1. Ga4NbO8 (#12): r2SCAN shear modulus 74 GPa, elastic modulus 192 GPa
2. BiInS2 (#11), (100)-oriented surface: r2SCAN+rVV10 work function 4.57 eV
3. (SF3)(BF4) (#121), (001)-oriented surface: r2SCAN+rVV10 surface energy γ 0.08 J/m²
4. BaLa2O4 (Pnma), (001) surface: r2SCAN ionization energy 4.54 eV